Computed values

r²SCAN+rVV10 run on Nb_4/SiO2(101) (α-cristobalite, 2.4 OSiMe3 nm⁻², 2.4 OH nm⁻²) (remark: this method missed its lab check; reactions weren't searched for, so a lower one may exist) finished: energy of a form that breaks surface bonds, relative to the lowest intact form = -2.96 eV
r²SCAN+rVV10 on r²SCAN geometries run on cubic iridium (Ir) [Fm-3m, No. 225], (111) cleavage through a layer of substitutional Fe on Ir sites, iron sheet concentration 3.91/nm², equivalent to 1 in every 4 primitive planar cells, neutral supercell, split at an interlayer distance of 2.22 Å (remark: not checked against measurements) finished: change in the rigid work of separation per Fe atom (from the pure crystal's) = 0.10 eV, peak traction (in rigid separation, estimated at r2SCAN's peak opening) = 44.2 GPa, relative change in the peak traction (from the pure crystal's, estimated at r2SCAN's peak opening) = -1.9 %
r²SCAN ΔSCF run on zinc-blende GaAs [F-43m], B on Ga's site next to Te on As's site, charge +1, atom: B with 3 As at 2.15 Å and 1 Te at 2.39 Å, part of the defect (remark: such values missed their lab check, which had only other elements; one k-point can split like atoms by about 0.3 eV) finished: initial-state part of the B 1s shift (relative to B on Ga's site at charge 0) = 0.46 eV
DD-PBE0 on HSE06 geometries run on monoclinic hafnia [P21/c, No. 14], substitutional Ba impurity at the Hf site adjacent to a substitutional N impurity at the O site, charge +2, spin 1/2, on the O site with 3 Hf at a mean 2.08 Å, about C1 symmetry, nucleus: O with 1 N at 1.36 Å, 2 Hf at 2.15 to 2.27 Å and 1 Ba at 2.54 Å, 1.36 Å from the atom with the most spin finished: isotropic ¹⁷O hyperfine coupling a = -13.7 MHz, axial ¹⁷O hyperfine coupling b (A∥ = a + 2b) = -25.8 MHz, quadrupole coupling eQVzz/h of ¹⁷O = -11.3 MHz, net spin on the atom (in its Voronoi cell) = 0.139 electrons
HSE06 + one-dimensional multiphonon theory run on sapphire (aluminum oxide), substitutional Mg impurity at the Al site, net spin moment: 2 μB for charge +1, 1 μB for charge 0 (remark: the carrier changes its orbital on the way; from an extrapolated curve; such values missed their lab check badly, and real capture can be far faster) finished: direct multiphonon capture cross-section at 300 K (hole capture at charge 0) = 4.4e-18 cm², direct multiphonon capture cross-section at 150 K (hole capture at charge 0) = 1.3e-18 cm², direct multiphonon capture cross-section at 450 K (hole capture at charge 0) = 1.3e-17 cm², direct multiphonon capture coefficient at 300 K (hole capture at charge 0) = 3.5e-11 cm³/s, activation energy of the capture cross-section near 300 K (hole capture at charge 0) = 0.07 eV
DD-r²SCAN run on 4H-silicon carbide [P63mc, No. 186], substitutional Mg impurity at the Si site adjacent to a substitutional Ti impurity at the Si site, both defects at cubic (k) sites of the Si sublattice, net magnetic moment 2 μB when the charge is 0 and 1 μB when it is -1 (remark: the spin is unsure; such values missed their lab check) finished: emission width at 0 K (electron capture at charge 0) = 0.35 eV, emission width at 0 K (hole capture at charge -1) = 0.33 eV
harmonic transition-state theory on RPBE//rev-vdW-DF2 run on AlH(CH3)Cl(ads) → AlH(CH3)(ads) + Cl(ads) on Al-terminated Ni2Al3(10-11) (remark: an earlier saddle may be higher) finished: log10 of the forward rate constant in s⁻¹ (200 °C) = 9.9, log10 of the forward rate constant in s⁻¹ (300 °C) = 10.4, log10 of the forward rate constant in s⁻¹ (400 °C) = 10.8, log10 of the backward rate constant in s⁻¹ (300 °C, per site at unit coverages) = 8.0, log10 of the reaction probability per collision from the gas (300 °C) = 0.0
PBEsol run on N at the Σ17 (530)[001] symmetrical tilt grain boundary in body-centred cubic W, Γ = 1/0.88 atoms/nm² (remark: only its sign in r2SCAN was checked against measurements) finished: Rice-Wang change in the work of separation per solute atom (negative if embrittling) (solute at its most stable site on either fracture surface) = -1.15 eV
transition-state theory on RPBE with PBEsol's prefactor run on Cr adatom on Hf(0001) (remark: the same calculation in r2SCAN+rVV10 missed its lab check on barriers; the search for paths was incomplete; the slab's magnetism may be an artefact; only a scale, as the barrier is under 3 kT) finished: rate per path of hopping in the easiest direction (25 °C) = 1.9e+11 s⁻¹, rate per path of hopping in the easiest direction (100 °C) = 3e+11 s⁻¹, rate per path of hopping in the easiest direction (250 °C) = 5.1e+11 s⁻¹, rate per path of hopping in the easiest direction (400 °C) = 6.7e+11 s⁻¹
r2SCAN run on the (112)[1-10] symmetric tilt grain boundary in C11b WSi2, pulled along its normal at 0 K with the lateral lattice held, 42-site bicrystal 4.5 Å across at its narrowest with boundaries 14 Å apart (remark: not checked against measurements) finished: change in the ideal tensile strength from the perfect crystal's (that being pulled the same way in its smallest cell) = -36.2 %
transition-state theory on PBEsol with r²SCAN+rVV10's prefactor run on Al/Al(111), single adatom at a B-type step with alternating Al and Ag edge atoms (remark: the same calculation in r2SCAN+rVV10 missed its lab check on barriers; the adatom is metastable, as it's lower once it enters or rearranges the surface; the added element's arrangement is assumed) finished: rate per path of hopping on the terrace (25 °C) = 1.2e+10 s⁻¹, rate per path of hopping on the terrace (100 °C) = 3.4e+10 s⁻¹
r²SCAN+rVV10 run on Si0.5Ge0.5(100), with OH on each dimer's Si and H on its Ge, on alternate sides of the row, Al atom (in C2H6Al; bonded to 2 C, and to O of the surface) of the adsorbed product of the step O-H* + AlMe3 → O-AlMe2* + CH4, coverage 0.82 per nm² (remark: one random arrangement of the alloy; the product may have lower forms) finished: shortest bond length Al-C = 1.94 Å, longest bond length Al-C = 1.95 Å, bond length Al-O (to the surface) = 1.71 Å, height above the adsorbate-free surface's top heavy atom = 0.9 Å
r²SCAN+rVV10 run on Si(111) with a monolayer of H (one on each outermost Si atom), etch step (*Si)SiBr3 + HF(g) → *SiH + SiBr3F(g) (HF breaking the last Si-Si back bond), 1.15 nm² surface cell finished: zero-point correction to the adsorption energy before reaction = 0.04 eV, zero-point correction to the reaction energy (from the separated reactants to the separated products) = 0.02 eV
RPBE on r²SCAN geometries run on tetragonal Ru2Al3 [I4/mmm, No. 139], Mg diffusing by the vacancy mechanism, Ru-site substitutional–vacancy pair, vacancy also on the Ru site (remark: not checked against measurements; an upper bound; activation energies built on it missed their lab check) finished: migration barrier (within the (001) plane) = 2.94 eV, upper bound on the migration barrier (in all three dimensions) = 5.97 eV, top of the highest hop in which the guest moves (above the lowest guest-vacancy pair) = 2.05 eV
r²SCAN+rVV10//rev-vdW-DF2 run on SiH3Cl/IrSi(011) (b < a < c setting, Si-terminated) with 7.6 Si/nm² preadsorbed, surface cell area 1.57 nm² (remark: the same calculation in rev-vdW-DF2 missed its lab check on clean surfaces) finished: adsorption energy (negative if bound) = -0.41 eV
HSE06 on r²SCAN geometries run on amorphous In-Ga-Zn oxide (In:Ga:Zn = 1:2:1), O atom (bonded to 2 Ga and 2 Zn; 3.58 Å from the defect) at interstitial H (charge +1; as a hydroxyl; nearest metals Ga at 2.4 Å, Ga at 2.4 Å, Zn at 2.6 Å, Zn at 2.7 Å and In at 2.8 Å) (remark: such values missed their lab check; a learned potential made the glass) finished: quadrupole coupling C_Q of ¹⁷O = 4.01 MHz
PBEsol ΔSCF on r²SCAN+rVV10 geometries run on Rh(111) (clean surface), N atom (bonded to H, and to 3 Rh of the surface) of intact adsorbed NH, coverage = 1.01/nm2 (remark: not checked against measurements) finished: core-level N 1s binding-energy shift (relative to N bonded to 3 H in gaseous NH3, after adding the adsorbate-free surface's work function) = -2.35 eV
r²SCAN+rVV10//rev-vdW-DF2 run on the reaction Mo(NH3)P(PF3)* → Mo(NH3)(PF3)* + P* on Mo/N-terminated β-Mo2N(001) (remark: the same calculation in rev-vdW-DF2 missed its lab check) finished: activation barrier from the adsorbed reactant = 0.86 eV
optB88-vdW//rev-vdW-DF2 run on the reaction Pt(CH2CHCH2)2(g) → Pt(s) + 2 CH2CCH2(g) + H2(g) (remark: this method missed its lab check, putting depositions too far uphill) finished: electronic reaction energy = 1.72 eV, reaction free energy with each gas at 1 bar (200 °C) = -0.09 eV, reaction free energy with each gas at 1 bar (300 °C) = -0.40 eV, reaction free energy with each gas at 1 bar (400 °C) = -0.71 eV
r²SCAN+rVV10 run on β-Si3N4(0001) with surface densities of 6.0 nm⁻² for NH2 and 6.0 nm⁻² for NH, band of the symmetric N-H stretch of NH2 bonded to Hf (3 modes per cell) at the reacting site after the step N-HfCl(NH2)2* + NH3 → N-Hf(NH2)3* + HCl (earlier: HfCl4 binds at N-H and loses Cl as HCl, then NH3 replaces the grafted group's Cl with NH2, releasing HCl (twice)), cell area 1.5 nm² (remark: not checked against measurements; the product may have lower forms) finished: infrared intensity (per cell, field normal to the surface) = 0.4 km/mol
r²SCAN-D4/SMD//B3LYP-D4 with no outer waters and a literature proton hydration energy run on aqueous half-reaction [NiCl(H2O)5]²⁺ + e⁻ ⇌ [NiCl(H2O)5]⁺ (remark: the same calculation in ωB97M-V/SMD missed its lab check; the method's mean absolute error on like measurements is 0.26 V; spin-contaminated) finished: standard reduction potential vs SHE = 2.43 V
HSE06 on r²SCAN geometries run on amorphous In-Ga-Zn oxide (In:Ga:Zn = 10:1:1), O atom (bonded to 3 In; 3.61 Å from the defect) at an O vacancy (charge 0; the missing O was bonded to 3 In; nearest metals In at 2.1 Å, In at 2.2 Å, In at 2.8 Å, In at 3.6 Å and In at 3.6 Å) (remark: such values missed their lab check; a learned potential made the glass; it may ionize in a larger cell; includes a lasting rearrangement of the glass) finished: quadrupole coupling C_Q of ¹⁷O = 5.27 MHz
TASK run on a P vacancy with added O near the interface of Al2O3 on In-terminated InP(001), 2.0 Å into the InP from interface 1, the upper cation-terminated (001) face of InP against Al2O3 (remark: one site in one model; a metastable level in HSE06; includes a wider rearrangement of the stack; the same calculation in HSE06 missed its lab check) finished: transition level above valence band of InP (+1/0) = 1.21 eV, transition level above valence band of InP (0/-1) = 0.74 eV
optB88-vdW//rev-vdW-DF2 run on 5 TiI4 (g) + 30 SiH2Cl2 (g) → Ti5Si3 (s) + 20 SiCl3I (g) + 16 H2 (g) + 7 SiH4 (g) (remark: this method missed its lab check, putting depositions too far uphill) finished: electronic reaction energy = 4.95 eV, reaction free energy with each gas at 1 bar (200 °C) = 2.17 eV, reaction free energy with each gas at 1 bar (300 °C) = 1.74 eV, reaction free energy with each gas at 1 bar (400 °C) = 1.30 eV